Computed values

formula  space group  method  result
monoclinic K$_{3}$CuAu$_{2}$Bi$_{2}$  C2/m  r2SCAN+rVV10, averaged at 300 K  mean hole mass 0.51 mₑ
stannite-type Cu2ZnGeS4  -  a calculation of effective masses (r2SCAN on HSE06's structure, without spin-orbit coupling)  mean hole mass 0.86 mₑ; density-of-states mass of the electrons 0.19 mₑ; electron mass in the lightest direction 0.19 mₑ; electron mass in the heaviest direction 0.22 mₑ; electrons' distance to the next band at their edge 1.41 eV; density-of-states mass of the holes 1.66 mₑ